Computed values

a-HfO$_2$ (6.7 OH/nm²), (cyclopentadienyl)tris(dimethylamido)hafnium adsorbed on a full inhibitor layer of octylphosphonic acid (bound by OctPO3H2 + OH* → PC8H17O3* + H* + H2O; 5.0 per nm²), less one molecule per cell,, 1.19 nm² supercell, gas pressure 10 Pa / transition-state theory on HSE06-D3(BJ)//r2SCAN+rVV10 (remark: not checked against measurements; one patch of a glass that a learned potential made; the reference layer relaxed to a lower form; with estimated vibrations) / log10 θ$_{eq}$ of the intact molecule at 250 °C, neglecting reactions -9.0
clean Cu(111), reaction [C4H9S]* + AlH3(NMe3) → H* + [C4H9S]AlH2(NMe3) (AlH3(NMe3) = trihydrido(trimethylamine)aluminium) at a full inhibitor layer of butanethiol (bound by BuSH → C4H9S* + ½ H2; 6.1 per nm²), less one molecule per cell,, simulation cell cross-section 1.48 nm² / optB88-vdW//r2SCAN+rVV10 (remark: not checked against measurements; the top may be a constrained point on the way into the layer) / TS energy relative to separated reactants -0.17 eV
clean W(110), reaction AlMe2(OiPr) → AlMe(OiPr)* + Me* (AlMe2(OiPr) = isopropoxodimethylaluminium) at a full inhibitor layer of butanethiol (bound by BuSH → C4H9S* + ½ H2; 6.1 per nm²), 1.48 nm² supercell, gas pressure 10 Pa / transition-state theory on optB88-vdW//r2SCAN+rVV10 (remark: not checked against measurements; a higher saddle may lie on the way; from a constrained structure, not a true saddle; the inhibitors move aside, over an unknown barrier; with estimated vibrations) / log10 of the surface reaction rate constant relative to the adsorbed state, k in s⁻¹, T = 250 °C -24.6
pristine (100) surface of TiN, reaction C4H7O2* + H2 → nPrCOOH + H* at a full inhibitor layer of butanoic acid (bound by nPrCOOH → C4H7O2* + ½ H2; 5.6 per nm²), 1.78 nm² supercell, gas pressure 10 Pa / transition-state theory on rev-vdW-DF2//r2SCAN+rVV10 (remark: r2SCAN+rVV10 missed its lab check on layers' densities and losses; other bonds change too) / Arrhenius activation energy for reaction from the adsorbed state (250 °C) 2.52 eV / log10 of the surface reaction rate constant relative to the adsorbed state, k in s⁻¹, T = 250 °C -14.2 / log10 k$_r$ (reverse reaction, k$_r$ in s⁻¹) at 250 °C 4.2 / Arrhenius activation energy for desorption of the gaseous product at 250 °C 1.17 eV / log10(k$_{des}$/s⁻¹) of the gaseous product at 250 °C 8.1 / log10 of the reaction probability at 250 °C -26.6
clean Ru(10$\bar{1}$0), reaction MoO2Cl2 → MoO2Cl* + Cl* at a full inhibitor layer of aniline (bound by aniline → C6H6N* + ½ H2; 3.3 per nm²), less one molecule per cell,, simulation cell cross-section 0.92 nm² / optB88-vdW//r2SCAN+rVV10 (remark: not checked against measurements; its electronic state is in doubt; r2SCAN+rVV10's magnetism here may be an artefact) / ΔE, separated reactants → adsorbed products -1.70 eV
a-SiO$_2$ (4.1 OH/nm²), reaction O-H* + Ru(EtCp)2 → O-Ru(EtCp)* + EtCpH (Ru(EtCp)2 = bis(ethylcyclopentadienyl)ruthenium) at a full inhibitor layer of benzoic acid (bound by PhCOOH + OH* → C7H5O2* + H2O; 3.4 per nm²), 1.45 nm² supercell, gas pressure 10 Pa / transition-state theory on r2SCAN+rVV10 (remark: not checked against measurements; from a constrained structure, not a true saddle; one patch of a glass that a learned potential made; the slab has a lower form; with estimated vibrations) / log10 of the surface reaction rate constant relative to the adsorbed state, k in s⁻¹, T = 250 °C -56.5